Computed values

crystal; symmetry; case; theory; CBM effective mass [mₑ]
trigonal MgCdZnO3; P3m1, trigonal; +2% biaxial strain in the (11-20) plane, other dimensions held; r2SCAN; 0.22